DFT results

Task: estimate the r2SCAN+D3(BJ)-ATM result for Ga3AlN3As in Cm, No. 8.
Answer: ΔE_f -0.56 eV atom⁻¹

Task: estimate the SOGGA result for Sc7In in Fm-3m.
Answer: ΔE_f -0.11 eV atom⁻¹

Task: estimate the mBEEF result for the strontium gallium aluminum telluride SrGaAlTe4 in P4/nbm, No. 125.
Answer: ΔE_f -0.93 eV atom⁻¹

Task: estimate the WC result for Sn2PbSiO8 in Cmmm, No. 65 (remark: doubtful: it includes the strain energy of another functional's geometry).
Answer: ΔE_f -1.60 eV atom⁻¹

Experimentally, TiNi3 (D024, P63/mmc) has a formation enthalpy of -140 kJ/mol.
Q: What does SCAN give for L12 TiNi3 in Pm-3m, No. 221?
A: The ΔE_f is -0.48 eV atom⁻¹.

Task: estimate the PBEsol+D3(BJ) result for ordered In0.25Ga0.5Al0.25As0.25Sb0.75 in Cm, No. 8 (remark: doubtful: it includes the strain energy of another functional's geometry).
Answer: ΔE_f -0.08 eV atom⁻¹

Q: What does HSE06 give for Nb2CrZn intermetallic in P4/mmm, No. 123?
A: The ΔE_f is 0.20 eV atom⁻¹.

Task: estimate the PET-OMat-S (machine-learned potential) result for the yttrium scandium aluminum nitride Y2Sc2AlN5 in R3m, No. 160.
Answer: ΔE_f -1.63 eV atom⁻¹

Q: What does MS-PBEl give for TaPt2 in Immm?
A: The ΔE_f is -0.80 eV atom⁻¹.

Task: estimate the LAK result for Zr6AlGa2C3 in C2/m (remark: doubtful: it includes the strain energy of another functional's geometry).
Answer: ΔE_f -0.75 eV atom⁻¹

Q: What does RPA@r2SCAN give for lithium niobite in R3m, No. 160?
A: The ΔE_f is -2.54 eV atom⁻¹.

Q: What does GAM give for the silver gold indium sulfide AgAuIn2S4 in I-4, No. 82?
A: The ΔE_f is -0.30 eV atom⁻¹.